Computed values

thermal ALD of W on W(110) from WO2Cl2, then HCHO, doses: 10 Pa for 2 s then 100 Pa for 10 s, with 5 s purges / a mean-field microkinetic model on optB88-vdW//rev-vdW-DF2 (worse than guessing on published processes) (remark: this model missed its lab check; saturation is unsure, as dense layers rebuild the surface; no growth of W, with solid W17O47 favoured; that may be false, as this functional puts deposition too far uphill) / net W growth per cycle at 200 °C: 0.00 atoms/nm² / net W growth per cycle at 300 °C: 0.00 atoms/nm²